Within r2SCAN, TaNb2W3Mo6 in Immm is found to have a real part of the dielectric constant at a wavelength of 633 nm of -3.0 and an imaginary dielectric function ε2(633 nm) of 22.